transition-state theory on rev-vdW-DF2//r2SCAN+rVV10 run on amorphous HfO2 with 6.7 OH/nm², reaction C3H4F3S* → C3H3F3 + S* + H* at a full inhibitor layer of CF3C2H4SH (bound by CF3C2H4SH + OH* → C3H4SF3* + H2O; 3.3 per nm²), 1.19 nm² supercell (remark: r2SCAN+rVV10 missed its lab check on layers' densities and losses; one patch of a glass that a learned potential made; the loss may only thin the layer; with estimated vibrations) finished: log10 of the net rate per site in s⁻¹, ignoring competing reactions (150 °C) = -8.3, log10 of the net rate per site in s⁻¹, ignoring competing reactions (250 °C) = -4.3, log10 of the net rate per site in s⁻¹, ignoring competing reactions (350 °C) = -1.6, log10 of the net rate per site in s⁻¹, ignoring competing reactions (450 °C) = 0.4